GaN (P6₃mc), F_N at the perfect basal screw dislocation, Burgers vector 1/3⟨11-20⟩, line along ⟨11-20⟩, core structure: shuffle set, in the middle of a six-membered ring, one defect per 12.7 Å of line by r2SCAN (remark: not checked against measurements) => (+2/0) transition level above the bulk valence band maximum for the defect at the dislocation core 1.50 eV, Fermi level above the bulk VBM at which the defect in the bulk changes between charge states +2 and 0 2.11 eV
O₃ molecule adsorbed on the bare (001) facet of W₂N in the tetragonal β-Mo₂N structure, coverage 0.68 per nm², reacted: split into 3 × O (on W), 2 O-O bonds opened by r2SCAN+rVV10 (remark: this method missed its lab check; the surface is metastable, as it has a lower form; other products may be lower) => reactive adsorption energy relative to the gas-phase molecule (negative = exothermic) -13.57 eV